DFT results

## gaseous Ru(allyl)Cl(CO)3, name: (allyl)tricarbonylchlororuthenium
ωB97M-V//ωB97X-D3(BJ) results
Ru(4d) character of the attached electron's orbital in the anion's rearranged structure: 41 %
C(2p) character of the attached electron's orbital in the anion's rearranged structure: 24 %
C(2s) character of the attached electron's orbital in the anion's rearranged structure: 13 %
O(2p) character of the attached electron's orbital in the anion's rearranged structure: 8 %
Cl(3p) character of the attached electron's orbital in the anion's rearranged structure: 6 %
excess-electron orbital weight outside the occupied shells of the isolated atoms (rearranged anion): 7 %